DFT results

A two-dimensional crystal of Bi$_{2}$Te$_{2}$Se (biaxial in-plane strain ε = +1.6%) was studied in PET-MAD-S 1.6 (machine-learned potential), where its lowest optical-branch frequency at the BZ center (negative for an imaginary mode) equals 32.36 cm^-1.
RhNiAl$_{2}$ (P4/mmm, #123) (P = 4.5 GPa) was studied in GGA-PBE, where its lowest optical-branch frequency at the BZ center (negative for an imaginary mode) equals 153.7 cm^-1.
Within GGA-PBEsol, GeSnO4 (P-421m) is found to have a lowest optical-branch frequency at the BZ center (negative for an imaginary mode) of 118.8 cm^-1.
Within PBE+D3(BJ), InGaTe2 (R3m) is found to have a lowest optical-branch frequency at the BZ center (negative for an imaginary mode) of 38.05 cm^-1.
Within MACE-MPA-0 (machine-learned potential), beta-quartz germanium dioxide (P6$_{2}$22, #180) is found to have a lowest optical-branch frequency at the BZ center (negative for an imaginary mode) of -87.45 cm^-1.
Fe$_{4}$B$_{3}$ (C2/c, #15) was studied in SevenNet-0 (machine-learned potential), where its lowest optical-branch frequency at the BZ center (negative for an imaginary mode) equals 77.62 cm^-1.
Zn$_{3}$SSe$_{2}$ (P3m1, #156) was studied in GGA-PBEsol, where its lowest optical-branch frequency at the BZ center (negative for an imaginary mode) equals 48.28 cm^-1, its mean high-frequency relative permittivity equals 6.978 and its long-wavelength index of refraction (isotropic average) equals 2.642.
Within PET-OMAD-S (machine-learned potential), Ca$_{4}$NSbBr$_{2}$ (I$\bar{4}$m2, #119) is found to have a lowest optical-branch frequency at the BZ center (negative for an imaginary mode) of -198.1 cm^-1.